Within DFT-r2SCAN, aluminium titanate (P2/m) is found to have a B_0 of 190 GPa. Within DFT-r2SCAN, Zr3Au2C2(0001) surface (R-3m) is found to have a r2SCAN E_ads(H2O, molecular) of -0.26 eV. Within DFT-r2SCAN, Be2Sn3Se3S3Cl4 (P-1) is found to have a crystal density of 3.35 g/cm³, an energy above the lowest-energy combination of other phases of 20 meV/atom and an energy of cohesion of 3.50 eV/atom. Within the study of adsorption in BEEF-vdW (on RPBE's structures), Ni5Ga2C(001) surface (Cmm2) (slab: large) is found to have a standard deviation σ_BEEF of the binding energy of adsorbed COOH of 0.23 eV, a standard deviation σ_BEEF of the binding energy of adsorbed HCOO of 0.31 eV and a spread of the binding energy difference between adsorbed COOH and HCOO across the BEEF-vdW ensemble of 0.21 eV. Within DFT-r2SCAN, MgHfB3 (R-3m) is found to have a Wulff-averaged surface energy of 1.86 J/m^2, a Wulff area ratio A_{hkl}/A_total for the dominant form of 41 %, a flatness of the Wulff polyhedron of 2.21, an elongation of the equilibrium crystal shape of 1, a sphericity of the Wulff shape of 0.85 and an energy of formation of a 5 nm nanocrystal of -0.497 eV/atom. Within DFT-HSE06, ordered Rb0.5K0.5YTiSnO6 (P2_1) is found to have a theoretical band gap of 4.03 eV. Within DFT-r2SCAN, Li3Co4Al5 (P4/mmm) is found to have a heat of formation of -0.37 eV/atom. Within vdW-DF3-opt2, tungsten sulfide selenide (Pm) is found to have a heat of formation of -0.73 eV/atom. CaZn2N2(01-11) surface (P-3m1) was studied in DFT-r2SCAN (remark: on (01−11), C next to Ca, H to Ca and N), where its CH4 dissociation barrier starting from the gas-phase molecule at the r2SCAN level equals 0.80 eV, its ΔE‡_diss(CH4*, r²SCAN) equals 0.93 eV and its E_TS(CH4 dissociation, r²SCAN) equals 0.80 eV. ordered Ba0.5Sr0.5Zr4Tc3Bi (Pmma) was studied in DFT-r2SCAN, where its heat of formation equals -0.54 eV/atom. G-phase Zr6Pd16Si7 was studied in DFT-r2SCAN, where its shear modulus equals 57 GPa and its Young's modulus equals 155 GPa. ScSeBr (Pmmn) was studied in DFT-r2SCAN, where its r2SCAN-calculated ε_inf equals 5.80.